First-principles data

hybrid DFT (HSE06) predicts that RbCl2 in #139 ((110) biaxial strain, ε∥ = +3%, ε⊥ = 0) (remark: doubtful: two programs disagree under PBEsol) has a hole effective mass mh* harmonically averaged over directions of 2.150 m_e.

DFT (r2SCAN) gives Ca2LaNbO6 in P21/c a ⟨dNN⟩ (Nb site, 6-fold coordination) of 2.005 angstrom.

SCAN+rVV10 gives Pb5CdSeTe5 in #156 (ε_biax = -1.6% in the (0001) plane) a conduction-band effective mass of 0.18 m_e.

DFT-PBEsol gives ordered MgS0.25Se0.5Te0.25 in #121 a conduction-band effective mass of 0.20 m_e.